Calculated properties

CsLiMnTe2 (I-4m2) was studied in HSE06 (remark: not the ground state), where its lowest optical phonon frequency at Γ (imaginary shown as negative) equals 45.01 cm⁻¹.
Within r²SCAN, ZnSnSb2 (zinc tin antimonide) (I-42d) (-3% uniaxial strain along [110]) is found to have a lowest optical phonon frequency at Γ (imaginary shown as negative) of 47.72 cm⁻¹.
Be3Se4Zn (P-43m) was studied in optB88-vdW, where its lowest optical phonon frequency at Γ (imaginary shown as negative) equals 99.99 cm⁻¹.
NbTa4W (C2/m) (+0.8% biaxial strain in the (010) plane) was studied in PBEsol, where its lowest optical phonon frequency at Γ (imaginary shown as negative) equals 107.8 cm⁻¹.
LiYSTe (P3m1) was studied in LDA+SOC, where its lowest optical phonon frequency at Γ (imaginary shown as negative) equals 100.4 cm⁻¹.
Cd4Se5Sn (I4/mmm) (+2% uniaxial strain along [110]) was studied in PBEsol, where its lowest optical phonon frequency at Γ (imaginary shown as negative) equals 28.12 cm⁻¹.
Ti3MoN2 (Imma) (on the lattice of HfTi3N2) was studied in r²SCAN, where its lowest optical phonon frequency at Γ (imaginary shown as negative) equals 26.38 cm⁻¹.
Within HSE06, AuBr3 (R-3m) is found to have a lowest optical phonon frequency at Γ (imaginary shown as negative) of -65.56 cm⁻¹.
antifluorite magnesium silicide (at 6 GPa) was studied in PBEsol, where its lowest optical phonon frequency at Γ (imaginary shown as negative) equals 290.1 cm⁻¹.
As measured, unstrained MgSe (phase not stated) has a refractive index of 2.42 (at 589 nm). As measured, unstrained MgSe (rock salt, Fm-3m) has an electronic permittivity of 5.9. zinc blende magnesium selenide (+3% biaxial strain in the (001) plane) was studied in PBEsol, where its lowest optical phonon frequency at Γ (imaginary shown as negative) equals 253.1 cm⁻¹, its average high-frequency dielectric constant equals 4.793, its direction-averaged n(0) equals 2.189 and its birefringence (ne − no) equals -0.011.
BiRuTa (F-43m) was studied in PET-OMat-S (machine-learned potential), where its lowest optical phonon frequency at Γ (imaginary shown as negative) equals 126.7 cm⁻¹, its orientation-averaged phonon thermal conductivity at 300 K equals 8.919 W/m·K and its average lattice thermal conductivity of the isotopically pure crystal at 300 K equals 8.980 W/m·K.
Within PBEsol, BePbSb2 (I-42d) (-1% biaxial strain in the (100) plane) is found to have a lowest optical phonon frequency at Γ (imaginary shown as negative) of 38.75 cm⁻¹.
half-Heusler GeHfPt was studied in PBEsol, where its lowest optical phonon frequency at Γ (imaginary shown as negative) equals 172.7 cm⁻¹.
Within PBEsol, AlPdTa (I4mm) is found to have a lowest optical phonon frequency at Γ (imaginary shown as negative) of 123.5 cm⁻¹, a ρph(300 K) in the ab plane of 14.27 μΩ cm, a phonon-limited resistivity along the c axis at 300 K of 15.52 μΩ cm, a λe-ph of 0.210 and a mean free path of electrons at 300 K of 14.00 nm.
Cu2SnS3 (dicopper tin trisulfide) (Cc) (+1% uniaxial strain along [001], other dimensions held) was studied in r²SCAN, where its lowest optical phonon frequency at Γ (imaginary shown as negative) equals 58.57 cm⁻¹.
CuIrMoV (Pmmm) was studied in HSEsol, where its lowest optical phonon frequency at Γ (imaginary shown as negative) equals 128.6 cm⁻¹.